DFT results

crystal & symmetry & theory & remark & energy of mixing from BeSiP2 and BeSiAs2 in the R3m structure [meV/atom] \\
\hline
ordered BeSiAs1.5P0.5 & Pm, #6 & rVV10 & doubtful: it includes the strain energy of another functional's geometry & 20.05 \\
ordered BeSiAs0.5P1.5 & Pm, #6 & rVV10 & doubtful: it includes the strain energy of another functional's geometry & 18.59 \\